DFT results

Formula; Symmetry; Functional; Result
Cu5Al3; Cmmm; r2SCAN; "nearest neighbours (Cu–Al) 2.47 Å; nearest neighbours (Cu–Cu) 2.53 Å"
Zn6Ga; R-3; r2SCAN; "permittivity at 633 nm (ε1) -31; permittivity at 633 nm (ε2) 42"
Zr2CoRu; P4/mmm; r2SCAN; "magnetisation 0.19 T; spin polarisation at Fermi level 52 %"
lanthanum fluoride molybdate (LaMoO4F); P2_1/c; r2SCAN; distance to the next valence band 0.00 eV
Bi4(Te2O10)(IO3)2Cl2; Cc; r2SCAN shifted to the HSE06 gap+SOC; "refractive index at long wavelengths 2.15; electronic permittivity 4.62; refractive index at 589 nm 2.23; birefringence at long wavelengths 0.061; birefringence at 589 nm 0.071; Abbe number 18"
Hf6FeCo5; Immm; r2SCAN; "plasma frequency 3.93 eV; rms Fermi velocity 4.90 ×10⁵ m/s; resistivity times mean free path 16.6 ×10⁻¹⁶ Ω m²; lowest plasma frequency 3.65 eV; highest plasma frequency 4.24 eV; resistivity times mean free path along best axis 14.5 ×10⁻¹⁶ Ω m²"
WFeCo; Imma; r2SCAN; "interband ε2 (3 eV) 23; interband ε2 (5 eV) 11"
TiSnSe3; Pnma; r2SCAN+rVV10; "hole mass (along a) 0.32 m_e; hole mass (along b) 0.51 m_e; hole mass (along c) 1.3 m_e"